Simulation summary

Formula, Symmetry, System, Theory, Remark, Surface formation energy [J/m^2]
Mg15CrS16, I4/mmm, (100) surface, r2SCAN meta-GGA, -, 0.50
Mg1 S8 Sc6(100), Fm-3m, -, r2SCAN meta-GGA, -, 0.62
Pt2 Ru3 Ta3(112), Pmmm, -, r2SCAN meta-GGA, -, 2.44
Si1 Zr2(111), I4/mcm, -, r2SCAN+rVV10, -, 2.42
Li1 Se5 Sn4(001), I4/m, -, r2SCAN+rVV10, -, 0.33
Ca2 In1 O6 Ta1(010), P2_1/c, -, r2SCAN meta-GGA, -, 1.41
B2 Nb1 Ni1(201), Pnma, NM calculation, r2SCAN meta-GGA, -, 3.05
Pd1 Th2 Zn16(10-11), R3m, -, r2SCAN meta-GGA, -, 1.37
benitoite-type BaSi4O9(11-23), -, -, r2SCAN meta-GGA, perhaps lowered by a distortion, 1.43
C2 Mo1 Y1(100), Pnma, -, r2SCAN meta-GGA, -, 2.12
Au1 In2 Ni1(10-10), P-3m1, NM calculation, RPBE, -, 0.54
Cu1 Ga2 Te4(213), I-4, -, r2SCAN meta-GGA, -, 0.35
La1 Ni2 Si1(10-17), R-3m, NM calculation, r2SCAN meta-GGA, -, 1.41
Ca2 Si1 Zn5(110), Cmcm, -, r2SCAN meta-GGA, -, 1.07
Nd2Au5Zn5, Pmmm, (010) surface, r2SCAN meta-GGA, -, 1.10
As12 Be8 C1 P4 Sn7(210), P1, -, r2SCAN meta-GGA, -, 0.80
Ca2InAsN4, Pmn21, (110) surface, r2SCAN meta-GGA, -, 0.87
Ag2CO3, P31c, (10-11) surface, r2SCAN meta-GGA, perhaps lowered by a distortion, 0.41
C6H8N4S(102), P2_1/c, -, r2SCAN+rVV10, -, 0.18
Cu4 Hf3 Si2(21-31), P-62m, -, r2SCAN meta-GGA, -, 2.21
Gd3 Pt4 Zn4(011), Immm, -, r2SCAN meta-GGA, -, 1.17
Ba3 Nb2 O9 Zn1(10-10), P-3m1, -, r2SCAN meta-GGA, -, 1.06
Bi3 In2 K1(111), P-42_1m, -, r2SCAN+rVV10, -, 0.44
Ga2 Pd1 Tb1(112), Cmcm, -, r2SCAN meta-GGA, -, 1.31
ordered Hg0.4375Cd0.0625Zn0.5S(13-4), P1, -, r2SCAN meta-GGA, -, 0.32
Fe1 Si2 Ta1(112), Immm, -, r2SCAN meta-GGA, -, 2.27
N5 Ti1 Y4(001), I4, -, r2SCAN meta-GGA, -, 1.12
Nb8Zn, I4/mmm, (310) surface, r2SCAN meta-GGA, -, 2.34
Al1 In1 Te3(010), Cc, -, r2SCAN meta-GGA, -, 0.33
ordered Hf0.5Zr0.5N(10-14), R-3m, -, r2SCAN meta-GGA, -, 1.62
B2 CoAl(111), Pm-3m, -, r2SCAN meta-GGA, -, 2.60
Cd2 Cs3 Hg1 Se9 Y3(010), Cmcm, -, r2SCAN+rVV10, -, 0.39